According to DFT (LDA), SnIn2Au2Sb (space group Amm2) (remark: doubtful: it includes the strain energy of another functional's geometry) has a formation enthalpy of -0.16 eV per atom.

At the DFT-PBE level, ordered GaP0.6As0.4 (space group R3m) shows a lattice parameter a of 3.959 Å and a c of 48.52 Å.